Computed values

With r2SCAN meta-GGA, we obtain for HoNiGe$_{2}$ (space group Cmcm, #63) an average volume per atom of 17.6 Å^3/atom.
Calculations on CsNaPo (space group P4/nmm) with DFT-LDA yield an average volume per atom of 39.4 Å^3/atom.
With PET-OMat-S (machine-learned potential), we obtain for GdPdAl (space group P-62m) an average volume per atom of 20.6 Å^3/atom.
Calculations on TiVSi (space group P4/nmm, #129) with GGA-PBEsol yield an average volume per atom of 14.2 Å^3/atom.